Simulation summary

[HSE06] Cd₀.₅Mg₀.₅GeAs₂ [I4̄2d, No. 122], random alloy: calculated E_gap = 1.03 eV
[r²SCAN] Ba4ZrO6 [R-3c], (01-12) surface, ending in half a plane of Ba over O, from the bulk band edges: electron affinity (EA) = -0.95 eV
[r2SCAN with HSE06 band edges] cadmium pyroborate [P1̄, No. 2], vacant B site (Va(B)), Wyckoff 2i, at 0.32 0.87 0.18 in direct coordinates: (+2/+1) level relative to the valence band maximum = 0.79 eV, (+2/+1) level's depth below the conduction band minimum = 3.57 eV, (+1/0) level relative to the valence band maximum = 1.25 eV, (+1/0) level's depth below the conduction band minimum = 3.10 eV, (0/-1) level relative to the valence band maximum = 2.31 eV, (0/-1) level's depth below the conduction band minimum = 2.05 eV
[r²SCAN] Cu₂HgGeSeS₃ [Cm, No. 8], (111̄)-oriented surface, terminated by a half layer of Hg over S and Cu, from the bulk band edges: electron affinity (EA) = 4.81 eV
[r²SCAN] AgPtAsS₂ [Cmc2₁, No. 36], (010)-oriented surface, terminated by Ag over S, from the bulk band edges: IP = 4.47 eV
[r2SCAN with HSE06 band edges] Y₆WO₁₂ [R3̄, No. 148], Zr dopant on an Y site (Zr(Y)) (remark: further charges may be stable): PL FWHM (300 K, hole capture, initial charge 0) = 0.67 eV
[r²SCAN] Cu₃SiO₄ [I4̄2m, No. 121], (112)-oriented surface, terminated by a half layer of O over Cu₃Si and, on the other side, terminated by a half layer of O over 3 O: mean surface energy γ = 0.73 J/m2, mean direction-averaged surface stress (tensile positive) = 1.0 N/m
[HSE06] Ba₃Te₄O₁₁ [P1̄, No. 2], (011̄)-oriented surface, terminated by O over O, a half layer of O, Te and Te, from the bulk band edges: electron affinity (EA) = 2.09 eV